Simulation summary

With r²SCAN+rVV10, we obtain for antipolar orthorhombic (Pbca) HfO2 with Y on 12.5% of the cation sites and compensating vacancies on 3.12% of the O sites, with the dopants filling adjacent cation planes in turn, normal to the polar phase's a axis (stress-free, Hf28Y4O62 cell) a cell volume normalised by the number of cation sites of 33.67 Å³.
Calculations on polar orthorhombic (Pca21) HfO2 with Ba on 3.12% of the cation sites and compensating vacancies on 1.56% of the O sites (clamped to the polar phase's (111) plane at 0% biaxial strain, in its own lowest orientation, one quasi-random Hf31BaO63 cell) with r²SCAN+rVV10 yield a cell volume normalised by the number of cation sites of 33.40 Å³ and a mean in-plane stress (tensile positive) of -0.2 GPa.
With r²SCAN+rVV10, we obtain for Pca21-phase Hf0.5Zr0.5O2 with calcium on 3.12% of its cation sites, 1.56% of its O sites vacant to compensate and a further 1.56% vacant without compensation (stress-free, one quasi-random Zr16Hf15CaO62 cell, lowest unconstrained path found for polarization reversal in 32 formula units) (remark: the saddle is unconfirmed) a cell volume per cation at the saddle point of 33.62 Å³ and a theoretical band-gap energy (at the transition state) of 1.6 eV.
Calculations on non-polar orthorhombic (Pbcn) HfO2 with Al on 6.25% of the cation sites and compensating vacancies on 1.56% of the O sites (clamped to the polar phase's (001) plane at -3% biaxial strain, in its own lowest orientation, one quasi-random Hf30Al2O63 cell) with r²SCAN+rVV10 yield a cell volume normalised by the number of cation sites of 35.22 Å³ and a mean in-plane stress (tensile positive) of -5.5 GPa.
With r²SCAN+rVV10, we obtain for B-doped layered hexagonal AlN (20.8% of cation sites, layers held flat) (stress-free, one quasi-random Al38B10N48 cell) a cell volume normalised by the number of cation sites of 18.67 Å³ and an axial ratio of 1.448.
Calculations on Lu-doped rocksalt Al0.67Sc0.33N with 12.5% of the cation sites substituted (stress-free, one quasi-random Al26Sc16Lu6N48 cell) with r²SCAN+rVV10 yield a cell volume normalised by the number of cation sites of 20.09 Å³.
Calculations on Al0.75Sc0.25N:Be,O (rock salt, Be cation fraction 4.17%, O anion fraction 4.17%) (stress-free, one quasi-random Al34Sc12Be2N46O2 cell) with r²SCAN+rVV10 yield a cell volume normalised by the number of cation sites of 18.11 Å³.
With r²SCAN+rVV10, we obtain for polar orthorhombic (Pca21) Hf0.5Zr0.5O2 with La on 6.25% of the cation sites and compensating vacancies on 1.56% of the O sites ((111) film at +3% biaxial strain, one quasi-random Hf15Zr15La2O63 cell, uniform polarization reversal with oxygen crossing the cation planes, through Pbcm) a cell volume per cation at the saddle point of 34.78 Å³ and a theoretical band-gap energy (at the transition state) of 4.1 eV.
With r²SCAN+rVV10, we obtain for HfO2 in the polar orthorhombic Pca2_1 phase ((111) film at +3% biaxial strain, uniform polarization reversal with oxygen crossing the cation planes, through Pbcm) a cell volume per cation at the saddle point of 33.61 Å³ and a theoretical band-gap energy (at the transition state) of 4.7 eV.
With r²SCAN+rVV10, we obtain for Sc-doped, O-deficient tetragonal Hf0.5Zr0.5O2 (P42/nmc) with Sc on 12.5% of cation sites and compensating vacancies on 3.12% of O sites (clamped to the polar phase's (111) plane at +2% biaxial strain, in its own lowest orientation, one quasi-random Hf14Zr14Sc4O62 cell) (remark: the tetragonal cell is distorted, and is tetragonal only on average) a cell volume normalised by the number of cation sites of 33.65 Å³ and a mean in-plane stress (tensile positive) of 2.8 GPa.
Calculations on polar orthorhombic Hf0.5Zr0.5O2 with Te substituting for 6.25% of the cations (stress-free, one quasi-random Hf15Zr15Te2O64 cell, uniform polarization reversal with oxygen crossing the cation planes, through Pbcm) with r²SCAN+rVV10 yield a cell volume per cation at the saddle point of 33.22 Å³ and a theoretical band-gap energy (at the transition state) of 3.7 eV.
Calculations on cation-codoped polar orthorhombic Hf0.5Zr0.5O2 containing Sc (12.5% of cation sites) and Nb (12.5% of cation sites) (stress-free, one quasi-random Hf12Zr12Sc4Nb4O64 cell, uniform polarization reversal with the polar and spacer layers swapping roles) with r²SCAN+rVV10 (remark: another path to the same state is lower) yield a cell volume per cation at the saddle point of 35.09 Å³ and a theoretical band-gap energy (at the transition state) of 3.9 eV.
Calculations on Pca21-phase Hf0.5Zr0.5O2 with yttrium on 6.25% of its cation sites, 1.56% of its O sites vacant to compensate and a further 3.12% vacant without compensation (stress-free, one quasi-random Hf15Zr15Y2O61 cell, lowest unconstrained path found for polarization reversal in 32 formula units) with r²SCAN+rVV10 (remark: the saddle is unconfirmed) yield a cell volume per cation at the saddle point of 33.70 Å³ and a theoretical band-gap energy (at the transition state) of 1.4 eV.
With r²SCAN+rVV10, we obtain for Pbcn-phase HfO2 with Al and Ta substituting 12.5% and 12.5% of the cations, respectively (stress-free, one quasi-random Hf24Al4Ta4O64 cell) a cell volume normalised by the number of cation sites of 34.88 Å³.
Calculations on polar orthorhombic Hf0.5Zr0.5O2 with Ce substituting for 12.5% of the cations (stress-free, one quasi-random Hf14Zr14Ce4O64 cell, uniform polarization reversal with the polar and spacer layers swapping roles) with r²SCAN+rVV10 (remark: the band's highest image may be no saddle; another path to the same state is lower) yield a cell volume per cation at the saddle point of 37.43 Å³ and a theoretical band-gap energy (at the transition state) of 2.5 eV.
Calculations on zincblende Al0.83Sc0.17N with 8.33% Ga cation substitution (stress-free, one quasi-random Al36Sc8Ga4N48 cell) with r²SCAN+rVV10 yield a cell volume normalised by the number of cation sites of 22.15 Å³.